* In₂PbHfO₄ [P3̄m1, #164]: r²SCAN (remark: doubtful: it relaxed to a cell whose proportions differ from the given one's by over 8%) average volume per atom 19.1 Å³ per atom
* Sn₃S₅Se [P3m1, #156]: PBE+D3(BJ) average volume per atom 23.0 Å³ per atom